r²SCAN gives cubic ZnPdRhMg (F-43m) an electron-phonon coupling constant λ of 0.126 and an electrons' mean free path at 300 K of 32.20 nm.